Computed values

At the r2SCAN with HSE06 band edges level, a beryllium-on-aluminum antisite defect (BeAl) in BeAl2SiN4 (space group I-42m, #121) (optimal growth conditions for forming the defect) (remark: further charges may be stable) shows a formation energy with Fermi level at valence band top (charge 0) of 2.09 eV and a formation energy with Fermi level at valence band top (charge -1) of 3.51 eV.